Simulation summary

- La2BiGaBr3 (P4/mmm): PET-OMAD-S (machine-learned potential) (remark: doubtful: the cell and its end members may not have kept one structure) mixing energy relative to La3GaBr3 and Bi3GaBr3 in the Pm-3m structure -0.083 meV atom⁻¹